First-principles data

[r²SCAN] AuS2Y [P2/m, monoclinic]: formation energy = -1.44 eV per atom
[PBEsol on HSE06 bands + spin-orbit coupling] AlGa2N4Sc [I-4, tetragonal]: electron mobility at 300 K (mean over directions) = 371.1 cm²/(V s), electron mobility at 300 K (in the basal plane) = 404.2 cm²/(V s), electron mobility at 300 K (along c) = 304.9 cm²/(V s)
[DD-RSH-CAM] Mg6O8Pb [Fm-3m, cubic]: computed band gap = 5.52 eV
[GGA-PBEsol] Hf4GaPb [I422]: lowest optical phonon at the zone centre (negative if imaginary) = 41.53 cm⁻¹
[r²SCAN] TaW3 [Pm-3n, cubic]: density = 18.24 g/cm³, mean distance to the nearest neighbour = 2.630 Å, lattice constant a = 5.109 Å, mean distance from the Ta site to its 12 nearest neighbours = 2.856 Å
[PET-OMat-S+D3(BJ) (machine-learned potential)] Ga2STe [R3m, rhombohedral]: lowest optical phonon at the zone centre (negative if imaginary) = 53.79 cm⁻¹
[HSE] AlBSb2 [P-4m2]: computed smallest direct gap = 0.784 eV
[r²SCAN] PSbSc2 [P63/mmc, hexagonal]: computed band gap = 0.00 eV
[GLLB-SC] rock-salt GaN [Fm-3m], +1% uniaxial strain along [001]: computed band gap = 1.73 eV; vs expt.: unstrained GaN (hexagonal, P63mc): band gap = 3.44 eV (298 K)
[r2SCANh] B3 MgSe, under an applied pressure of 1 GPa: computed band gap = 3.97 eV; vs expt.: MgSe (zinc blende, F-43m) at ambient pressure: band gap = 4.05 eV (300 K)
[DFT-LDA] AuBiCsLi [Ama2, orthorhombic]: formation energy = -0.37 eV per atom
[r²SCAN] Co2GeNi2Si [P4mm, tetragonal]: magnetic moment = 0.29 μB per atom